Calculated properties

| Compound | Functional | Remark | Result |
|---|---|---|---|
| amorphous Nb92La8 oxide | r2SCAN+rVV10 | a learned potential made the glass | longitudinal sound speed cL 4.41 km/s; transverse speed of sound 2.48 km/s |
| a-Sn17.7In14.3W2.8O65.2 | r2SCAN+rVV10 | a learned potential made the glass | mass density ρm 6.71 g/cc |
| amorphous C90H10 at 2.555 g/cm³ | r2SCAN+rVV10 | a learned potential made the glass | tensile modulus 406.400 GPa; mean coordination number (MCN) 3.335; bond length averaged over all bonds 1.484 angstrom; formation energy 0.532 eV/atom; P 4.888 GPa |
| amorphous germanium-tellurium-sulfur (35 at.% Ge, 34 at.% Te and 31 at.% S) | r2SCAN+rVV10 | a learned potential made the glass | site-averaged Ge Born charge 2.33 e; site-averaged S Born charge -1.85 e; site-averaged Te Born charge -0.71 e |
| amorphous Si10Ge6Te49Se35 | r2SCAN+rVV10 | a learned potential made the glass; the alloy has partly unmixed; this method failed its lab check; its conductivities tend to be low | kAF (T = 100 K) 0.114 W/(m·K); kAF (T = 150 K) 0.118 W/(m·K); kAF (T = 200 K) 0.120 W/(m·K); kAF (T = 250 K) 0.121 W/(m·K); kAF (T = 400 K) 0.122 W/(m·K); kAF (T = 500 K) 0.122 W/(m·K) |
| a-Ga11.4Sn11In8.7Zn8.3O60.6 | r2SCAN+rVV10 | a learned potential made the glass | k_min(300 K) in the Cahill-Pohl model 0.96 W/(m·K); high-T Cahill-Watson-Pohl minimum thermal conductivity 1.1 W/(m·K); longitudinal sound speed cL 5.22 km/s; transverse speed of sound 2.65 km/s |
| a-Si21.3B9.7Li2.9P2.2O64 | r2SCAN with HSE06's shift | a learned potential made the glass | computed Eg (Tauc) 7.918 eV; refractive index n at λ = 633 nm 1.482 |
| a-Ge10.7Ti8.8Si7.8Ta5.2O67.5 | r2SCAN+rVV10 | a learned potential made the glass | dens. 3.894 g/cc; tensile modulus 54.284 GPa; mean cationic coordination number ⟨CN⟩ 4.446; bond length averaged over all bonds 1.786 angstrom; formation energy -2.632 eV/atom |